First-principles data

## Al1 Cu6 Ga1 Sr2 [R-3m]
r2SCAN results
permittivity at 633 nm (ε1): -14
permittivity at 633 nm (ε2): 14

## Li3 Mo1 O6 Sr2 [C2/m]
HSE06 results
calculated least direct gap: 1.87 eV